First-principles data

Compound & Space group & Case & measured & Theory & Result \\
\hline
PbPS$_3$ & P2$_1$/c, no. 14 & - & band gap 2.57 eV & r2SCANh & theoretical lowest direct band-gap energy E$_{dir}$ 3.258 eV \\
Cd5S4Te & R3m & - & - & PBEsol & volumetric mass density 5.115 g/cm^3; ⟨d$_{NN}$⟩ 2.550 angstrom; lattice constant a 4.212 angstrom; length of lattice vector c 51.84 angstrom; ⟨d⟩ from the Cd site to its 4 NNs 2.588 angstrom \\
TaW7 & C2/m & -0.75% biaxial strain in the (001) plane & - & GFN1-xTB (tight binding) & volume per atom 17 Å^3/atom \\
Mn2NCl & P3m1 & - & - & PBEsol & volumetric mass density 5.282 g/cm^3; ⟨d$_{NN}$⟩ 1.948 angstrom; lattice constant a 3.140 angstrom; length of lattice vector c 5.868 angstrom; first-shell ⟨d⟩ at the Mn site 1.817 angstrom \\
Sr$_2$ZrNbO$_6$ & P4/mmm, no. 123 & at 6 GPa & - & LDA & D(E) averaged from about 0.2 eV below to about 0.2 eV above E$_F$ 0.197 states/eV per atom \\
CsRbCl$_2$ & P-3m1, no. 164 & +1% (0001) biaxial strain & - & r2SCAN & theoretical electronic band gap 5.5 eV \\
Sn2ZrTiO6 & P4mm & - & - & PBEsol & lowest zone-centre optic mode frequency (negative when imaginary) -66.65 cm^-1; average high-frequency dielectric constant 6.988; orientationally averaged refractive index in the long-wavelength limit 2.643 \\
LaIr$_3$ & R-3m, no. 166 & - & - & PBEsol & volume per atom 18 Å^3/atom \\